Simulation summary

Compound & Case & Theory & Remark & Result \\
\hline
amorphous oxide of In and Zn in the atomic ratio 2:1 & O atom (bonded to 2 In and 1 Zn; to 3 In and 1 Zn without the defect; 3.10 Å from the defect) at an O vacancy (charge +2; the missing O was bonded to 3 In; nearest metals In at 2.3 Å, In at 2.7 Å, In at 2.8 Å, Zn at 2.9 Å and Zn at 3.0 Å) & r2SCAN & such values missed their lab check; a learned potential made the glass; includes a lasting rearrangement of the glass & quadrupole coupling C_Q of ¹⁷O 3.90 MHz; field-gradient asymmetry η 0.05 \\
a single Ir adatom on monolayer WSe2 under 3% of biaxial tension & - & r2SCAN+rVV10 & this method missed its lab check on barriers & hopping diffusion barrier in the easiest direction 1.277 eV \\
amorphous oxide of In and Ga in the atomic ratio 1:1 & In atom (bonded to 5 O; 3.74 Å from the defect) at an O vacancy (charge +2; the missing O was bonded to 1 In and 2 Ga; nearest metals Ga at 1.7 Å, Ga at 1.8 Å, In at 2.1 Å, Ga at 2.9 Å and Ga at 3.2 Å) & LAK on r2SCAN geometries & such values missed their lab check, which had only other elements; a learned potential made the glass; includes a lasting rearrangement of the glass; the sign means little, as η is near 1 & quadrupole coupling C_Q of ¹¹⁵In -241 MHz \\
first intermediate in the aqueous cleavage of the Si-O bond of Si(OH)3-OH by H3PO4 & 6 further explicit waters, etchant at 1 mol/L, associative path; at this point: adduct & B3LYP-D4/C-PCM & - & Si-O distance (bond to the leaving group) 1.691 Å \\
sinoite (Si$_2$N$_2$O) & Sc$_\text{Si}$, net spin 2 μB at charge +1 and 1 μB at charge 0 & HISS & this method missed its lab check & transition level above valence band (+1/0) 0.50 eV; transition level below conduction band (+1/0) 6.93 eV \\
amorphous oxide of Ga and Zn in the atomic ratio 5:1 & O atom (bonded to 2 Ga and 1 Zn; 3.43 Å from the defect) at an O vacancy holding two H (charge +2; as one H on metal and a hydroxyl; the missing O was bonded to 2 Ga and 1 Zn; nearest metals Ga at 1.8 Å, Ga at 2.1 Å, Zn at 2.5 Å, Ga at 2.9 Å and Ga at 3.1 Å) & r2SCAN & not checked against measurements; a learned potential made the glass; without the cell's charged background, about 0.2 eV higher per unit of positive charge; with the core hole its sign may differ & initial-state O 1s binding-energy shift (relative to its element's mean in the defect-free film) 0.01 eV; initial-state O 1s binding-energy shift (relative to the same atom without the defect) 0.10 eV \\
hydroxylated monoclinic HfO$_2$(-111) with 2.3 terminal and 2.3 bridging OH/nm² & reaction O-H* + FeCp2 → O-Fe(C5H5)* + CpH (first ligand exchange), 1.31 nm² cell & RPBE//r2SCAN+rVV10 & not checked against measurements; the path was followed in a higher electronic state & reaction energy (from the separated reactants to the adsorbed products, before desorption) 2.28 eV; desorption energy of the gaseous product -0.32 eV \\
bare rutile TiO2(110) & etch step SF6(g) → F (on 1 Ti) + SF5 (on 1 O) (SF6 breaking its S-F bond), 1.15 nm² cell & r2SCAN+rVV10 & its electronic state is in doubt; sensitive to the slab's thickness; the saddle may be that of another motion & zero-point correction to the activation barrier (from the adsorbed state) -0.11 eV; zero-point correction to the transition-state energy (relative to the separated reactants) -0.10 eV \\
amorphous oxide of Ga and Zn in the atomic ratio 1:2 & Zn atom (bonded to 5 O at 1.97 to 2.34 Å), defect-free, quenched sample 4 & HSE06 on r2SCAN geometries & such values missed their lab check; a learned potential made the glass & quadrupole coupling C_Q of ⁶⁷Zn 11.6 MHz \\
bare β-Si3N4(10-10) & C atom (in C2H6N; bonded to 3 H and N; one of 2 alike) of reacted Hf(NMe2)4 (split into C6H17HfN3 (on N and Si), H (on N) and C2H6N (on Si)), coverage 0.76 per nm² & r2SCAN on r2SCAN+rVV10 geometries & other products may be lower & Bader charge of C (ground state) 0.37 e; Bader charge of C (with the core hole, counting its charge) -0.79 e; adsorbate's gain of Bader electrons with the core hole (which overstates the charge transfer) 0.17; range of the initial-state C 1s shifts over the like atoms (highest less lowest) 0.24 eV \\
a Ga dangling bond (backed by two As and one O) near the interface of Al2O3 on cation-terminated In0.5Ga0.5As(001) & 0.5 Å into the In0.5Ga0.5As from interface 2, the lower cation-terminated (001) face of In0.5Ga0.5As against Al2O3, total charge 0, reaction: Ga• + H2S → Ga-SH + H & r2SCAN+rVV10 & one path at one site in one model; the released atom ends up bonded, not free; not checked against measurements & forward barrier 0.90 eV \\
ZrF$_4$ (β polymorph), (-111) surface & reaction Zr* + 4 F* + 3 H2(g) → Zr vacancy + ZrH3F(g) + 3 HF(g) at a top Zr atom (originally bonded to 6 F), 1.80 nm² cell & rev-vdW-DF2//r2SCAN+rVV10 & r2SCAN+rVV10 missed its lab check on which materials etch & overall reaction energy per atom removed 9.02 eV \\
the reactant complex of the gas-phase silylation ReCl5 + SiH4 → Re(SiH3)Cl4 + HCl & triplet & ωB97X-V & - & H-Cl distance (bond that the reaction forms) 2.65 Å; H-Cl Mayer bond order (bond that the reaction forms) 0.00 \\
bare cubic TaN(100), distorted & O atom (bonded to C, and to Ta of the surface) of intact adsorbed CF3COOH, coverage 0.65 per nm² & r2SCAN ΔSCF on r2SCAN+rVV10 geometries & not checked against measurements; the thin slab distorts; the surface is metastable, as it has a lower form; the slab is probably too thin, so it may be 0.4 eV off & core-level O 1s binding-energy shift (relative to O bonded to C in gaseous CF3COOH, after adding the adsorbate-free surface's work function) -4.99 eV; initial-state part of the O 1s shift (relative to O bonded to C in gaseous CF3COOH, after adding the adsorbate-free surface's work function) -1.50 eV; final-state (screening) part of the O 1s shift (relative to O bonded to C in gaseous CF3COOH, after adding the adsorbate-free surface's work function) -3.49 eV \\
F on S's site in free-standing monolayer WS2 (2H) under 2% biaxial compression & - & HSE06 & such sites, shapes and spins missed their lab check & net spin moment (charge +1) 0.0 μB; distance from the F atom to its nearest neighbour, W (charge +1) 2.18 Å; Bader charge of the F atom (charge +1) -0.73 e; net spin moment (charge 0) 1 μB; distance from the F atom to its nearest neighbour, W (charge 0) 2.13 Å; Bader charge of the F atom (charge 0) -0.74 e \\
Ga vacancy with extra H near the interface of a-HfO$_2$ deposited on a-InGaZnO$_4$ & 1.0 Å into the amorphous InGaZnO4 from interface 1 & r2SCAN & one site in one model; includes a wider rearrangement of the stack; an unsure charge correction; not checked against measurements & binding energy (positive if bound) relative to a free H atom (charge +3 before and after) 4.87 eV; binding energy (positive if bound) relative to a free H atom (charge +2 before and after) 4.53 eV \\